Relaxed structures from a DFT study of a vacancy of Te next to a vacancy of Zn in ZnTe (F-43m)

They can include metastable forms and reference structures, such as a clean host or a free molecule. Learned potentials proposed many of the starting structures, and made any amorphous part.

A periodic cell (127 Te and 127 Zn atoms), relaxed in HSE06:
254
Lattice="-12.2927 12.2927 12.2927 12.2927 -12.2927 12.2927 12.2927 12.2927 -12.2927" pbc="T T T"
Zn 12.283 9.253 -9.253
Te 7.682 7.677 -7.677
Te 13.852 7.701 -7.701
Te 10.752 10.754 -7.679
Te 7.682 13.829 -7.68
Zn 11.888 6.5 -6.5
Zn 6.156 6.127 -6.127
Zn 9.191 9.237 -6.135
Te 7.69 4.601 -4.601
Te 4.61 7.678 -4.609
Te 7.668 10.766 -4.601
Te 10.702 7.695 -4.549
Zn 6.167 3.061 -3.061
Zn 18.467 3.09 -3.089
Zn 3.081 6.139 -3.067
Zn 6.142 9.209 -3.067
Zn 12.309 9.248 -3.089
Zn 9.22 12.291 -3.07
Zn 6.149 15.364 -3.08
Zn 9.223 6.033 -2.941
Zn 15.719 6.5 -2.67
Te 13.727 1.656 -1.656
Te 10.875 4.508 -1.656
Te 1.54 1.538 -1.538
Te 7.714 1.542 -1.541
Te 19.967 1.534 -1.534
Te 16.914 4.549 -1.482
Te 4.615 4.607 -1.533
Te 1.537 7.678 -1.539
Te 7.674 7.682 -1.531
Te 13.768 7.695 -1.482
Te 10.753 10.748 -1.534
Te 4.606 10.756 -1.536
Te 7.682 13.829 -1.535
Te 4.613 16.905 -1.542
Zn 12.368 0.077 -0.077
Zn 9.296 3.149 -0.077
Zn 6.174 0.021 -0.02
Zn 18.421 -0.008 0.008
Zn 15.252 2.941 -0.004
Zn 3.08 3.076 0.001
Zn 21.51 3.07 -0.001
Zn 12.16 6.033 -0.004
Zn 0.004 6.146 0.004
Zn 6.151 6.141 0.013
Zn 3.076 9.21 -0.003
Zn 9.212 9.202 0.008
Zn -0.003 12.294 0.002
Zn 6.148 12.286 -0.001
Zn 12.289 12.291 -0.001
Zn 3.086 15.354 -0.021
Te 1.544 -1.526 1.526
Te 7.686 -1.533 1.533
Te 13.821 -1.521 1.522
Te 19.974 -1.539 1.539
Te -1.538 1.536 1.538
Te 4.619 1.537 1.532
Te 10.76 1.541 1.505
Te 16.901 1.532 1.545
Te 1.539 4.61 1.538
Te 7.698 4.602 1.522
Te 13.82 4.601 1.53
Te -1.538 7.68 1.537
Te 4.606 7.682 1.542
Te 10.751 7.682 1.546
Te 16.896 7.677 1.537
Te 1.528 10.741 1.527
Te 7.681 10.755 1.539
Te -1.539 13.827 1.545
Te 4.606 13.825 1.539
Te 1.534 16.9 1.504
Te -1.541 19.972 1.539
Zn 9.24 0.021 3.045
Zn 0.016 15.382 3.045
Zn 6.179 15.357 3.04
Zn 3.057 18.423 3.02
Zn 6.156 -3.063 3.064
Zn 12.302 -3.058 3.059
Zn 18.437 -3.076 3.077
Zn 3.079 0.014 3.067
Zn 15.36 -0.013 3.069
Zn 21.505 0.002 3.071
Zn -0.002 3.08 3.07
Zn 6.161 3.083 3.059
Zn 12.28 3.061 3.052
Zn 18.428 3.067 3.078
Zn -3.07 6.15 3.083
Zn 3.071 6.149 3.08
Zn 9.206 6.141 3.069
Zn 15.346 6.127 3.064
Zn -0.007 9.215 3.084
Zn 6.143 9.218 3.077
Zn 12.286 9.209 3.078
Zn -3.081 12.285 3.091
Zn 3.062 12.264 3.056
Zn 9.221 12.286 3.071
Te 7.683 -4.608 4.609
Te 13.827 -4.605 4.606
Te 4.611 -1.536 4.609
Te 10.755 -1.532 4.601
Te 16.901 -1.542 4.613
Te 1.538 1.543 4.606
Te 7.687 1.536 4.601
Te 13.826 1.534 4.605
Te -1.535 4.61 4.615
Te 4.614 4.608 4.606
Te 10.753 4.607 4.605
Te 16.897 4.609 4.61
Te 1.535 7.684 4.615
Te 7.678 7.682 4.613
Te 13.828 7.678 4.61
Te -1.542 10.748 4.611
Te 4.604 10.756 4.616
Te 10.755 10.756 4.613
Te 1.476 13.775 4.598
Te 7.68 13.825 4.614
Te -1.591 16.842 4.598
Te 4.627 16.925 4.592
Zn 3.427 14.962 5.793
Zn 12.302 -6.144 6.145
Zn 9.233 -3.066 6.141
Zn 15.368 -3.08 6.148
Zn -0.013 0.022 6.133
Zn 6.152 0.014 6.141
Zn 12.295 0 6.139
Zn 18.429 0.004 6.143
Zn -3.078 3.078 6.147
Zn 3.075 3.083 6.145
Zn 9.219 3.075 6.139
Zn 15.358 3.068 6.138
Zn 6.139 6.149 6.148
Zn 12.287 6.138 6.138
Zn 18.432 6.145 6.145
Zn 9.223 9.21 6.143
Zn 15.364 9.213 6.145
Zn 6.2 -6.162 6.163
Zn 3.057 -3.019 6.162
Zn -0.006 6.155 6.155
Zn -3.086 9.225 6.152
Zn 3.054 9.229 6.166
Zn -6.142 12.28 6.152
Zn 6.164 12.264 6.158
Zn -0.132 12.297 6.26
Zn -3.069 15.234 6.26
Te 7.715 -7.685 7.686
Te 13.832 -7.683 7.683
Te 4.627 -4.592 7.66
Te 10.761 -4.606 7.681
Te 1.534 -1.504 7.686
Te 7.693 -1.526 7.676
Te 13.829 -1.538 7.681
Te -1.541 1.54 7.686
Te 4.613 1.543 7.681
Te 10.757 1.538 7.679
Te 16.897 1.539 7.683
Te -4.611 4.613 7.683
Te 1.536 4.613 7.683
Te 7.681 4.61 7.681
Te 13.829 4.61 7.68
Te -7.679 7.687 7.685
Te -1.54 7.689 7.686
Te 4.604 7.684 7.684
Te 10.758 7.678 7.683
Te 7.693 10.741 7.692
Te -4.595 10.771 7.691
Te 1.528 10.763 7.692
Te -7.678 13.826 7.686
Te 4.621 13.775 7.744
Te -1.417 13.949 7.785
Zn -2.997 12.37 9.144
Zn 12.299 -9.218 9.218
Zn 9.241 -6.133 9.232
Zn 12.299 -3.07 9.222
Zn 6.179 -3.04 9.229
Zn 3.086 0.022 9.232
Zn 9.228 0.009 9.222
Zn 15.365 -0.004 9.216
Zn 0.001 3.08 9.218
Zn 6.149 3.08 9.222
Zn 12.294 3.075 9.213
Zn 9.215 6.146 9.216
Zn 15.367 6.148 9.21
Zn -3.074 6.154 9.218
Zn 3.065 6.155 9.226
Zn -6.132 9.234 9.211
Zn -0.013 9.241 9.232
Zn 6.135 9.215 9.226
Zn 12.29 9.223 9.213
Zn -9.212 12.293 9.218
Zn 9.218 12.294 9.223
Zn 2.959 12.297 9.352
Te 10.759 -7.686 10.76
Te 7.68 -4.613 10.76
Te 4.606 -1.539 10.761
Te 10.755 -1.537 10.757
Te 1.533 1.54 10.76
Te 7.682 1.536 10.757
Te 13.826 1.533 10.753
Te -1.535 4.614 10.755
Te 4.605 4.61 10.754
Te 10.752 4.607 10.753
Te -4.606 7.692 10.757
Te 1.533 7.689 10.76
Te 7.682 7.68 10.757
Te 13.831 7.687 10.751
Te 4.609 10.748 10.761
Te -7.674 10.761 10.757
Te -1.532 10.788 10.752
Te 10.755 10.755 10.758
Zn 12.29 -12.283 12.284
Zn 6.163 -6.157 12.321
Zn 3.062 -3.055 12.322
Zn 9.221 -3.071 12.3
Zn 6.148 0.002 12.3
Zn -3.064 3.071 12.284
Zn 3.073 3.077 12.297
Zn 9.22 3.07 12.295
Zn -6.14 6.153 12.279
Zn 0.002 6.154 12.293
Zn 6.136 6.15 12.289
Zn 12.28 6.16 12.271
Zn -9.214 9.226 12.279
Zn -3.053 9.248 12.273
Zn 3.067 9.225 12.306
Zn 9.212 9.222 12.291
Te 7.693 -7.691 13.844
Te 1.528 -1.526 13.845
Te 7.68 -1.539 13.83
Te -1.538 1.536 13.831
Te 4.606 1.536 13.83
Te -4.6 4.617 13.819
Te 1.536 4.613 13.831
Te 7.668 4.602 13.82
Te -7.682 7.684 13.829
Te -1.537 7.692 13.825
Te 4.609 7.68 13.835
Zn 9.191 6.136 15.348
Zn 6.143 -3.076 15.368
Zn 3.076 0.004 15.376
Zn 0.007 3.071 15.363
Zn 6.142 3.067 15.377
Zn 3.075 6.145 15.373
Zn -3.06 6.153 15.36
Te 7.678 -4.613 16.903
Te 4.606 -1.542 16.903
Te 1.537 1.539 16.908
Te 7.674 1.532 16.903
Te -1.531 4.612 16.899
Te 4.61 4.609 16.908
Zn 0.004 -0.004 18.44
Zn -3.052 3.061 18.426
Zn 3.081 3.068 18.447
Te 1.539 -1.538 19.976
Te -1.533 1.533 19.979

A periodic cell (127 Te and 127 Zn atoms, charge -2), relaxed in r2SCAN:
254
Lattice="-12.2286 12.2286 12.2286 12.2286 -12.2286 12.2286 12.2286 12.2286 -12.2286" pbc="T T T"
Zn 9.185 12.196 -9.153
Te 10.713 10.66 -7.627
Te 7.655 13.74 -7.633
Zn 15.232 9.159 -6.165
Zn 9.32 9.009 -6.053
Zn 6.161 12.175 -6.098
Zn 12.23 12.211 -6.118
Te 10.903 7.404 -4.654
Te 7.694 4.579 -4.58
Te 4.601 7.631 -4.583
Te 7.713 10.624 -4.599
Te 13.751 10.684 -4.585
Te 4.609 13.73 -4.591
Te 10.703 13.746 -4.582
Zn 6.166 3.068 -3.06
Zn 12.185 9.095 -3.13
Zn 3.064 12.222 -3.055
Zn 9.175 12.197 -3.057
Zn 6.118 15.277 -3.058
Zn 3.058 18.345 -3.06
Zn 3.071 6.113 -3.049
Zn 9.295 6.067 -3.004
Zn 6.142 9.155 -3.05
Zn 15.578 6.407 -2.728
Te 13.654 1.65 -1.63
Te 10.822 4.481 -1.629
Te 1.529 1.529 -1.526
Te 7.68 1.54 -1.533
Te 16.812 4.527 -1.478
Te 4.601 4.586 -1.528
Te 1.531 7.644 -1.524
Te 7.672 7.623 -1.546
Te 13.699 7.64 -1.477
Te 4.595 10.693 -1.532
Te 10.71 10.661 -1.545
Te 7.647 13.744 -1.532
Te 4.587 16.81 -1.536
Zn 12.312 0.078 -0.069
Zn 9.248 3.141 -0.068
Zn 6.147 0.027 -0.026
Zn 15.177 2.939 -0.006
Zn 21.38 3.042 -0.01
Zn 3.069 3.063 -0.004
Zn 12.109 6.006 -0.005
Zn 6.137 6.124 0
Zn 18.339 6.096 0.019
Zn 3.055 9.185 0.013
Zn 9.158 9.158 0.001
Zn 15.267 9.17 0.02
Zn 6.101 12.236 0.01
Zn 12.212 12.209 -0.011
Zn 3.043 15.299 0.01
Zn 9.161 15.287 0.003
Zn 0.012 18.331 0.01
Zn 0 24.449 0.002
Te 7.651 -1.519 1.52
Te 13.755 -1.516 1.523
Te 4.592 1.528 1.524
Te 10.705 1.534 1.509
Te 16.816 1.522 1.541
Te 22.919 1.518 1.529
Te 1.53 4.586 1.528
Te 7.654 4.585 1.523
Te 13.749 4.578 1.539
Te 19.874 4.575 1.544
Te 10.692 7.646 1.542
Te 16.805 7.634 1.539
Te 4.59 7.653 1.532
Te 1.531 10.719 1.541
Te 7.635 10.705 1.533
Te 13.745 10.704 1.544
Te 10.688 13.748 1.529
Te 4.572 13.765 1.533
Te 1.525 16.813 1.542
Te 7.626 16.812 1.533
Te -1.523 19.86 1.532
Te 1.526 22.915 1.531
Zn 12.238 -3.048 3.046
Zn 3.06 -0.003 3.045
Zn 9.191 0.021 3.033
Zn 12.217 3.047 3.047
Zn 6.122 3.069 3.046
Zn 3.093 18.379 3.046
Zn 18.373 -3.08 3.08
Zn 15.294 -0.017 3.061
Zn 18.339 3.037 3.069
Zn -0.004 3.054 3.051
Zn -3.055 6.116 3.063
Zn 3.056 6.128 3.059
Zn 9.152 6.124 3.062
Zn 15.265 6.095 3.061
Zn -0.007 9.187 3.061
Zn 6.089 9.204 3.08
Zn 12.207 9.169 3.07
Zn -3.063 12.224 3.061
Zn 9.137 12.244 3.076
Zn 3.019 12.29 3.108
Zn -0.038 15.249 3.066
Zn 6.064 15.311 3.087
Zn -3.001 18.306 3.104
Zn 0.025 21.355 3.083
Te 4.583 -1.537 4.579
Te 10.697 -1.53 4.581
Te 16.83 -1.546 4.596
Te 1.526 1.523 4.58
Te 7.641 1.527 4.581
Te 13.758 1.52 4.589
Te -1.524 4.585 4.59
Te 4.582 4.588 4.585
Te 10.69 4.588 4.589
Te 16.815 4.579 4.594
Te -4.586 7.642 4.589
Te 13.75 7.645 4.594
Te 1.529 7.656 4.587
Te 7.624 7.66 4.596
Te -1.529 10.706 4.583
Te 4.562 10.737 4.605
Te 10.681 10.714 4.596
Te -4.582 13.758 4.582
Te 1.501 13.808 4.628
Te 7.601 13.771 4.603
Te -1.485 16.789 4.624
Te 4.511 16.806 4.608
Te -4.551 19.848 4.604
Te 1.519 19.803 4.603
Zn 9.17 -3.064 6.102
Zn 15.298 -3.074 6.122
Zn 6.106 0 6.102
Zn 12.23 -0.008 6.112
Zn 15.291 3.038 6.118
Zn -3.051 3.05 6.119
Zn 3.049 3.06 6.109
Zn 9.162 3.06 6.112
Zn -6.114 6.112 6.117
Zn 0.001 6.13 6.116
Zn 6.096 6.129 6.122
Zn 12.209 6.12 6.118
Zn -3.056 9.191 6.112
Zn 3.023 9.218 6.14
Zn 9.117 9.219 6.131
Zn -6.097 12.231 6.112
Zn 9.152 15.289 6.11
Zn -6.07 18.311 6.141
Zn 6.099 18.29 6.065
Zn -0.085 12.309 6.157
Zn 5.952 12.377 6.182
Zn -2.979 15.202 6.155
Zn 2.364 15.932 6.184
Zn 0.608 17.69 6.195
Te 13.76 -7.642 7.646
Te 4.589 -4.58 7.605
Te 10.694 -4.595 7.639
Te 7.64 -1.53 7.636
Te 13.76 -1.538 7.643
Te 4.575 1.524 7.639
Te 10.696 1.526 7.64
Te -4.58 4.585 7.645
Te 1.527 4.59 7.646
Te 7.632 4.59 7.643
Te 13.756 4.585 7.639
Te -7.639 7.649 7.644
Te -1.519 7.66 7.643
Te 4.572 7.66 7.645
Te 10.673 7.667 7.637
Te -4.567 10.72 7.647
Te 1.521 10.754 7.649
Te 7.568 10.769 7.631
Te -7.628 13.768 7.643
Te 10.687 13.762 7.646
Te 4.348 13.96 7.573
Te 7.624 16.809 7.644
Te -1.41 13.879 7.729
Zn -2.969 12.319 9.084
Zn 6.037 15.237 9.097
Zn 9.158 -6.127 9.165
Zn 6.116 -3.054 9.166
Zn 12.228 -3.068 9.167
Zn 3.044 -0.011 9.165
Zn 9.169 -0.002 9.17
Zn -0.004 3.057 9.171
Zn 6.102 3.059 9.167
Zn 12.226 3.056 9.171
Zn -3.045 6.128 9.162
Zn 3.053 6.13 9.179
Zn 9.164 6.122 9.173
Zn -6.095 9.192 9.158
Zn 0.01 9.226 9.167
Zn 6.097 9.2 9.179
Zn 12.219 9.176 9.17
Zn -9.159 12.243 9.162
Zn 9.139 12.233 9.172
Zn 3.014 12.355 9.223
Te 10.692 -7.648 10.702
Te 7.63 -4.597 10.701
Te 4.573 -1.54 10.701
Te 10.695 -1.54 10.692
Te 1.522 1.522 10.702
Te 7.63 1.525 10.692
Te 13.759 1.526 10.695
Te -1.531 4.587 10.703
Te 4.584 4.59 10.704
Te 10.697 4.589 10.695
Te 13.752 7.645 10.693
Te -4.572 7.654 10.69
Te 1.527 7.659 10.701
Te 7.635 7.653 10.696
Te -7.633 10.715 10.69
Te -1.519 10.739 10.695
Te 4.566 10.729 10.684
Te 10.686 10.706 10.696
Te 7.604 13.768 10.686
Zn 12.226 -6.116 12.228
Zn 9.163 -3.064 12.227
Zn 6.107 -0.007 12.227
Zn 12.226 -0.007 12.224
Zn 3.053 3.056 12.228
Zn 9.163 3.055 12.223
Zn -6.101 6.12 12.208
Zn 0.004 6.128 12.224
Zn 6.125 6.114 12.241
Zn -9.167 9.186 12.208
Zn -3.031 9.205 12.202
Zn 3.065 9.195 12.229
Zn 9.177 9.16 12.238
Zn 6.1 12.216 12.23
Te 10.681 1.511 13.728
Te -7.628 7.659 13.719
Te 10.699 -4.586 13.756
Te 7.633 -1.537 13.752
Te 4.583 1.529 13.756
Te 1.528 4.588 13.757
Te 7.659 4.588 13.767
Te 4.594 7.648 13.761
Te -1.531 7.651 13.752
Te 7.646 10.693 13.761
Zn 6.109 -3.061 15.289
Zn 3.057 0.004 15.292
Zn -0.005 3.054 15.279
Zn 6.128 3.052 15.289
Zn -3.062 6.118 15.273
Zn 3.069 6.114 15.288
Zn -6.109 9.177 15.263
Te 4.583 -1.528 16.818
Te 1.526 1.534 16.819
Te -1.536 4.584 16.809
Te 4.597 4.588 16.816
Te -4.597 7.64 16.809
Te 1.529 7.641 16.813
Zn 3.054 -3.055 18.345
Zn -0.009 0.007 18.348
Zn 3.071 3.06 18.345
Zn 0.001 6.107 18.337
Te 1.526 -1.521 19.874
Zn -0.002 3.055 21.4

A periodic cell (127 Te and 127 Zn atoms, charge -2), relaxed in r2SCAN:
254
Lattice="-12.2286 12.2286 12.2286 12.2286 -12.2286 12.2286 12.2286 12.2286 -12.2286" pbc="T T T"
Te 13.749 10.698 -10.681
Te 10.711 13.739 -10.657
Zn 12.166 9.247 -9.099
Zn 9.311 12.15 -9.017
Te 7.666 7.655 -7.626
Te 7.68 13.736 -7.621
Te 10.889 10.769 -7.419
Zn 15.576 8.839 -6.412
Zn 9.296 9.121 -6.085
Zn 6.162 12.203 -6.08
Zn 12.11 6.123 -6.007
Te 7.654 4.591 -4.583
Te 4.601 7.642 -4.584
Te 7.698 10.693 -4.581
Te 4.598 13.755 -4.587
Te 4.588 19.865 -4.589
Te 16.808 7.589 -4.531
Te 10.817 7.748 -4.488
Zn 6.123 3.069 -3.067
Zn 3.07 6.119 -3.061
Zn 9.249 6.186 -3.144
Zn 6.169 9.177 -3.069
Zn 3.072 12.227 -3.058
Zn 6.13 15.281 -3.051
Zn 3.055 18.344 -3.055
Zn 18.34 3.044 -3.036
Zn 12.217 3.068 -3.046
Zn 9.254 12.184 -2.974
Zn 15.176 6.117 -2.938
Te 13.649 7.743 -1.654
Te 10.824 10.614 -1.646
Te 1.526 1.534 -1.522
Te 7.64 1.533 -1.525
Te 13.758 1.526 -1.52
Te 19.884 1.519 -1.51
Te 4.593 4.59 -1.526
Te 10.704 4.607 -1.535
Te 16.816 4.572 -1.521
Te 1.529 7.638 -1.525
Te 7.681 7.649 -1.539
Te 4.602 10.699 -1.538
Te 7.65 13.759 -1.53
Te 4.585 16.815 -1.528
Te 1.524 19.87 -1.521
Zn 12.31 6.182 -0.078
Zn 15.227 9.115 -0.121
Zn 9.261 9.259 -0.088
Zn 12.143 12.189 -0.074
Zn 0.002 0.005 0.021
Zn 6.105 0.012 0.002
Zn 12.231 0.002 0.008
Zn 18.385 -0.016 0.049
Zn 21.416 3.038 0.035
Zn 3.06 3.069 0.006
Zn 9.191 3.082 -0.021
Zn 15.294 3.052 0.019
Zn 0.001 6.108 0.012
Zn 6.148 6.141 -0.027
Zn 18.328 6.113 0.012
Zn 3.07 9.18 -0.013
Zn 6.133 12.231 -0.003
Zn 3.058 15.28 -0.003
Zn 9.165 15.282 0.005
Zn 6.106 18.346 0.009
Zn -0.015 18.352 0.017
Zn 3.043 21.408 0.014
Te 7.64 -1.522 1.53
Te 13.761 -1.528 1.538
Te 4.58 1.533 1.54
Te 10.698 1.534 1.529
Te 16.83 1.519 1.547
Te 1.524 4.577 1.549
Te 7.651 4.594 1.52
Te 13.755 4.591 1.516
Te 10.71 7.647 1.492
Te 4.596 7.652 1.515
Te 16.793 7.661 1.498
Te 1.527 10.698 1.522
Te 7.662 10.696 1.509
Te 13.749 10.696 1.48
Te 4.585 13.753 1.528
Te 1.517 16.799 1.524
Te 7.633 16.82 1.538
Te 4.573 19.872 1.541
Te 19.932 -1.519 1.595
Te -1.522 19.882 1.561
Zn 12.24 3.068 3.048
Zn 3.061 6.133 3.043
Zn 9.197 6.14 3.025
Zn 15.294 6.115 3.033
Zn 6.133 9.185 3.037
Zn 12.238 9.174 3.007
Zn 9.172 12.231 3.04
Zn 6.117 -3.051 3.055
Zn 12.229 -3.053 3.069
Zn 18.368 -3.065 3.073
Zn 3.002 0.047 3.075
Zn 9.171 0.012 3.063
Zn 15.3 -0.008 3.075
Zn 0.025 3.019 3.113
Zn 18.376 3.034 3.083
Zn 6.118 3.079 3.051
Zn -3.051 6.102 3.07
Zn -0.01 9.172 3.052
Zn 3.054 12.226 3.056
Zn -0.021 15.275 3.061
Zn 6.108 15.284 3.062
Zn -3.072 18.342 3.07
Zn 3.036 18.326 3.06
Te 7.631 -4.587 4.598
Te 13.76 -4.588 4.589
Te 4.592 -1.491 4.583
Te 10.695 -1.524 4.596
Te 16.831 -1.53 4.599
Te 7.635 1.535 4.587
Te 13.759 1.53 4.588
Te -1.521 4.58 4.6
Te 4.601 4.624 4.571
Te 10.699 4.591 4.578
Te 16.823 4.583 4.58
Te 1.523 7.649 4.583
Te 13.757 7.642 4.571
Te 7.657 7.653 4.575
Te -1.557 10.705 4.561
Te 4.59 10.698 4.581
Te 10.709 10.7 4.571
Te 1.521 13.749 4.584
Te 7.642 13.754 4.588
Te -1.536 16.803 4.583
Te 4.575 16.805 4.594
Te 1.466 19.823 4.583
Te 1.519 1.496 4.672
Zn 12.227 -6.113 6.119
Zn 9.161 -3.052 6.126
Zn 15.302 -3.063 6.119
Zn 12.232 0.005 6.122
Zn 3.091 3.068 6.078
Zn 9.168 3.07 6.11
Zn 15.299 3.055 6.115
Zn -6.099 6.098 6.116
Zn 0.013 6.103 6.128
Zn 6.128 6.136 6.108
Zn 12.234 6.118 6.103
Zn -3.065 9.169 6.107
Zn 3.057 9.174 6.112
Zn 9.184 9.181 6.102
Zn 15.284 9.163 6.101
Zn -0.021 12.225 6.107
Zn 6.114 12.226 6.117
Zn -3.075 15.283 6.106
Zn 3.036 15.283 6.135
Zn 9.174 15.28 6.115
Zn -6.093 18.342 6.106
Zn 6.112 18.323 6.132
Zn 6.104 0.051 6.167
Zn -2.99 2.998 6.152
Zn 0.723 -0.039 6.891
Te 13.759 -7.643 7.644
Te 7.627 -1.529 7.648
Te 13.76 -1.532 7.645
Te 10.694 1.534 7.645
Te -4.564 4.569 7.639
Te 1.527 4.572 7.647
Te 7.633 4.588 7.643
Te 13.758 4.586 7.641
Te -1.532 7.647 7.64
Te 10.701 7.642 7.642
Te 4.586 7.65 7.646
Te -4.595 10.699 7.64
Te 1.525 10.704 7.642
Te 7.649 10.698 7.645
Te 13.758 10.697 7.64
Te 4.586 13.749 7.65
Te -1.538 13.754 7.642
Te 1.519 16.804 7.65
Te 10.693 -4.587 7.65
Te -1.468 1.478 7.671
Te 4.53 1.522 7.653
Te 7.646 16.799 7.655
Zn 2.48 -0.086 8.639
Zn 6.077 3.04 9.149
Zn 12.224 -9.165 9.176
Zn 9.15 -6.103 9.187
Zn 12.229 -3.058 9.177
Zn 6.037 -2.987 9.205
Zn 9.156 0.004 9.17
Zn -0.038 3.049 9.211
Zn 12.225 3.063 9.174
Zn -3.066 6.118 9.173
Zn 3.045 6.104 9.16
Zn 9.165 6.115 9.171
Zn -6.126 9.175 9.171
Zn -0.003 9.171 9.172
Zn 6.117 9.173 9.179
Zn 12.227 9.173 9.174
Zn -3.066 12.231 9.17
Zn 3.06 12.225 9.189
Zn 9.178 12.223 9.18
Te 4.348 -1.462 10.499
Te 10.689 -7.642 10.711
Te 7.6 -4.568 10.688
Te 10.688 -1.532 10.697
Te 1.503 1.502 10.672
Te 7.606 1.515 10.687
Te 13.756 1.524 10.695
Te -1.547 4.615 10.72
Te 4.574 4.584 10.696
Te 10.689 4.584 10.707
Te 1.529 7.648 10.702
Te 7.647 7.647 10.711
Te -4.598 7.65 10.704
Te -7.653 10.703 10.706
Te -1.532 10.703 10.703
Te 4.605 10.705 10.724
Te 10.704 10.697 10.713
Zn 5.953 -0.052 12.082
Zn 9.139 -3.057 12.224
Zn 12.222 -0.005 12.223
Zn 3.021 3.02 12.183
Zn 9.141 3.04 12.217
Zn -0.004 6.122 12.237
Zn 6.103 6.107 12.223
Zn -3.06 9.173 12.23
Zn 3.062 9.17 12.235
Zn 9.174 9.17 12.258
Te 7.564 -1.514 13.685
Te 4.562 1.512 13.726
Te 10.683 1.519 13.745
Te 1.528 4.581 13.747
Te 7.646 -7.647 13.764
Te 10.685 -4.583 13.752
Te -1.531 1.533 13.755
Te 7.634 4.581 13.753
Te 4.592 7.647 13.764
Te -1.534 7.652 13.77
Zn 3.025 -0.026 15.244
Zn 9.116 -0.016 15.238
Zn 6.097 -3.064 15.257
Zn 6.092 3.036 15.258
Zn -0.007 3.054 15.274
Zn -3.065 6.116 15.293
Zn 3.055 6.106 15.278
Te 7.635 -4.583 16.804
Te 4.574 -1.531 16.8
Te 1.529 1.526 16.804
Te 7.626 1.519 16.8
Te -1.53 4.588 16.818
Te 4.589 4.582 16.806
Zn 0.001 -0.003 18.33
Zn 6.098 -0.007 18.331
Zn 3.055 3.055 18.332
Te -1.524 1.524 19.874
Te 4.583 1.53 19.871
Zn 3.049 0.006 21.399
